DFT results

the aqueous cleavage of the B-O bond of B(OH)2-OSi(OH)3 (a cluster model of borosilicate glass) by H3PO4, 2 further explicit waters, etchant at 1 mol/L, associative path / ωB97M-V/SMD//B3LYP-D4 (remark: this method missed its lab check) / electronic energy of the product complex relative to the separated reactants -35.2 kJ/mol
wet-etch step in which HF in water breaks the In-P bond of the InP cluster model In(OH)$_{2}$(H$_{2}$O)-PH$_{2}$, no further explicit waters, etchant at 1 mol/L, a path on which the metal first binds the new group / ωB97M-V/SMD//B3LYP-D4 (remark: this method missed its lab check; includes the metal's uptake of water; the metal may hold too few waters) / electronic energy of the product complex relative to the separated reactants -23.2 kJ/mol
NH$_{3}$-induced B–O bond rupture in aqueous solution for the borosilicate glass model B(OH)$_{2}$-OSi(OH)$_{3}$, 3 added explicit waters, c(etchant) = 1 mol/L, along the associative path / ωB97M-V/SMD//B3LYP-D4 (remark: this method missed its lab check) / electronic energy of the product complex relative to the separated reactants -64.8 kJ/mol
wet-etch step in which H$_{2}$SO$_{4}$ in water breaks the Si-O bond of the SiO$_{2}$ cluster model Si(OH)$_{2}$F-OSiH$_{3}$, associative mechanism, 3 additional explicit waters, preformed etchant complex at 1 mol/L / ωB97M-V/SMD//B3LYP-D4 (remark: this method missed its lab check) / electronic energy of the product complex relative to the separated reactants -23.5 kJ/mol
wet-etch step in which HF in water breaks the Ge-O bond of the GeO$_{2}$ cluster model GeCl(OH)$_{2}$-OGeH$_{3}$, 3 added explicit waters, c(etchant) = 1 mol/L, along the associative path / ωB97M-V/SMD//B3LYP-D4 (remark: this method missed its lab check) / electronic energy of the product complex relative to the separated reactants -52.9 kJ/mol
aqueous cleavage of the Si-O bond of Si(OSi(OH)3)2(OH)-OSi(OH)3 (a cluster model of SiO2) by OH⁻, 3 added explicit waters, c(etchant) = 1 mol/L, along the associative path / ωB97M-V/SMD//B3LYP-D4 (remark: this method missed its lab check) / electronic energy of the product complex relative to the separated reactants -114.9 kJ/mol
attack of two HF molecules in water that cleaves the Ta–O bond of TaO(OH)$_{2}$-OTaO(OH)$_{2}$ (a molecular model of Ta$_{2}$O$_{5}$), microsolvated by 3 additional H2O, c(preassociated etchant) = 1 mol/L, entering ligand first adds to the metal center / ωB97M-V/SMD//B3LYP-D4 (remark: this method missed its lab check; includes the metal's uptake of water; the metal may hold too few waters; forms with a further bridge, which can be much lower, were left out) / electronic energy of the product complex relative to the separated reactants -217.3 kJ/mol
breaking of the P–O linkage by the HF$_{2}$⁻ ion in water for phosphosilicate glass modeled as the PO(OH)$_{2}$-OPO(OH)$_{2}$ cluster, 3 added explicit waters, c(etchant) = 1 mol/L, along the associative path / ωB97M-V/SMD//B3LYP-D4 (remark: this method missed its lab check) / electronic energy of the product complex relative to the separated reactants -143.9 kJ/mol
Si nitride Si-N scission by H$_{3}$PO$_{4}$ (Si(OH)$_{2}$F-NHSiH$_{3}$ cluster, aqueous phase), 3 added explicit waters, c(etchant) = 1 mol/L, along the associative path / ωB97M-V/SMD//B3LYP-D4 (remark: this method missed its lab check) / electronic energy of the product complex relative to the separated reactants -105.6 kJ/mol
the aqueous cleavage of the Si-N bond of Si(NHSiH3)(OSiH3)(OH)-NHSiH3 (a cluster model of silicon oxynitride) by water (helped by H3PO4), 3 further explicit waters, etchant at 1 mol/L, associative path / ωB97M-V/SMD//B3LYP-D4 (remark: this method missed its lab check) / electronic energy of the product complex relative to the separated reactants -99.2 kJ/mol
Si nitride Si-N scission by H$_{2}$SO$_{4}$ (Si(NH$_{2}$)$_{2}$(OH)-NHSiH$_{3}$ cluster, aqueous phase), associative mechanism, 3 additional explicit waters, preformed etchant complex at 1 mol/L / ωB97M-V/SMD//B3LYP-D4 (remark: this method missed its lab check) / electronic energy of the product complex relative to the separated reactants -188.9 kJ/mol
wet-etch step in which aqueous F⁻ breaks the W-O bond of the WO$_{3}$ cluster model WO$_{2}$(OH)-OWO$_{2}$OH, extra explicit waters: 3, etchant: 1 M, path: new group binds to the metal first / ωB97M-V/SMD//B3LYP-D4 (remark: this method missed its lab check; includes the metal's uptake of water; the metal may hold too few waters; forms with a further bridge, which can be much lower, were left out) / electronic energy of the product complex relative to the separated reactants -123.7 kJ/mol